Computed values

compound  symmetry  case  method  CBM depth below vacuum [eV]
BiSnSbTe4  R3m  freestanding sheet, 1-layer slab  LDA  4.6
(11-20)-oriented Pb2TeS surface  R-3m  film 4.4 angstroms in thickness  optB88-vdW  3.4
GaAlN2  Pmc21  (010) surface, 5.4 Å film  PBEsol  3.5
cobalt(II) chloride  P-3m1  freestanding sheet, 3L  HSEsol  4.2
ZrSiO4  I41/amd  (110) surface, 9.4 Å film  PBE  3.6
(11-20)-oriented InAuTe2 surface  P3m1  film 6.8 angstroms in thickness  PBEsol  4.5
CsBiF6  R-3  (11-20) surface, 12.0 Å film  HSE06@PBE  6.1
orthorhombic ZnGeN2  Pna21  (010) surface, 6.5 Å film  PBEsol  4.5